Q: What does PBE+D3(BJ) give for trigonal MoReSe8Ta2 (P3m1)?
A: The volume is 20 Å³/atom.

Q: What does rigid-ion Morse (force field) give for TiSiO4 (C2221) (remark: without LO-TO splitting)?
A: The highest zone-center phonon is 1057 cm-1.

Task: estimate the r²SCAN result for monoclinic Ni4Pd3Pt4Si5 (Pm).
Answer: density of states within about 0.4 eV of the Fermi level 0.456 states/eV per atom

Q: What does GGA-PBE give for rhombohedral BeK4P2 (R-3m)?
A: The electron effective mass is 0.30 m_e.

Q: What does GGA-PBEsol give for Li2CdSiSe4 (I-4) (-1.2% biaxial strain in the (001) plane)?
A: The computed band gap is 2.4 eV.

Task: estimate the SevenNet-0 (machine-learned potential) result for rhombohedral GaInO6Sc2 (R32) (R32 order with 100% unlike pairs).
Answer: formation energy -2.6 eV/atom

Q: What does MACE-MPA-0 (machine-learned potential) give for orthorhombic Si2TiZr (Pmn21) (-2.4% biaxial strain in the (001) plane)?
A: The energy relative to the unstrained cell is 20.05 meV/atom and the mean in-plane stress, positive in tension is -8.461 GPa.

Task: estimate the PET-OMat-S (machine-learned potential) result for FeCoNi2 (Pmm2) (+0.8% biaxial strain in the (010) plane).
Answer: volume 11 Å³/atom

Task: estimate the GGA-PBEsol result for CsCl-type iron monoaluminide.
Answer: lattice constant a 2.845 Å, density 5.972 g/cm³, mean distance to the nearest neighbour 2.464 Å, shortest distance from Al to its first shell of neighbours 2.464 Å and longest distance from Al to its first shell of neighbours 2.464 Å
Experiment gives it a = 2.9 Å (B2, κ2 phase in aluminium bronze) and a density of 5.56 g/cm³.

Task: estimate the MACE-MPA-0+D3(BJ) (machine-learned potential) result for a freestanding sheet of MoS2 (moly disulfide) (+1% biaxial strain in its plane) (remark: without LO-TO splitting).
Answer: highest zone-center phonon 449 cm-1

Task: estimate the GGA-PBE result for tetragonal AlInSb2 (P-4m2) (+2.4% uniaxial strain along [001]) (remark: without LO-TO splitting).
Answer: highest zone-center phonon 301 cm-1

Q: What does PBE+rVV10L give for InGaAlAs3 (Imm2) (+1.5% biaxial strain in the (100) plane) (remark: doubtful: the gap is so narrow that the bands may be crossed or inverted)?
A: The computed band gap is 0.0 eV.

Q: What does GGA-PBEsol give for cubic NiSe (nickel monoselenide) (Fm-3m)?
A: The density is 7.756 g/cm³, the mean distance to the nearest neighbour is 2.452 Å, the lattice constant a is 4.903 Å and the mean distance from the Ni site to its 6 nearest neighbours is 2.452 Å.
Experimentally, NiSe (phase not stated) has a density of 7.2 g/cm³ (300 K).

Q: What does DFT-LDA give for NbTa2Si6 (C222)?
A: The computed band gap is 0.0 eV.

Task: estimate the rSCAN result for trigonal BiCoCuSn (P3m1) (remark: doubtful).
Answer: mean Fermi velocity 5.161 10⁵ m/s

Q: What does r2SCAN+rVV10 give for orthorhombic ZnSb (Pbca)?
A: The computed band gap is 0.4 eV.
Experimentally, it has a band gap of 0.5 eV (298 K).